Calculated properties

Lu2TaNbO8 in P2, v(Lu)× center (site 1 of 2), 24-site supercell; DFT (PBE); total magnetization of the cell: 3 Bohr magnetons; largest local magnetic moment (spin contribution): 0.445 Bohr magnetons
Pb4CdS4Se in Cm; DFT (PBEsol); enthalpy of formation: -0.53 eV/atom
rhombohedral Ni3S2 (0001) surface, t_film = 7.0 Å; r2SCAN meta-GGA; vacuum work function: 5.35 eV
Tl3AsSe2S (010) surface in Cm, t_film = 4.8 Å; WC (remark: doubtful: it includes the strain energy of another functional's geometry); surface energy γ: 0.29 J/m^2